Calculated properties

V_O complex with 2 N replacing 2 neighboring O, near the a-Al2O3/a-InGaZnO4 interface, in the amorphous Al2O3, 5.1 Å away from interface 1 by DFT-HSE06 (remark: one site in one model; the defect moves or rebonds away from this site) => net spin moment of the cell at charge 0 0.00 μ_B